## oxygen vacancy near the a-HfO$_2$/a-In$_2$O$_3$ interface, 5.0 Å into the amorphous In2O3 from interface 1, at a site bonded to 4 In
r2SCAN results
remark: one site in one model; one charge is only metastable; the defect moves or rebonds away from this site; not converged with the cell's size; a lower structure may be missing; the same calculation in HSE06 missed its lab check
thermodynamic charge-state transition energy (+2/0) measured from the valence band top of amorphous In$_2$O$_3$: 2.21 eV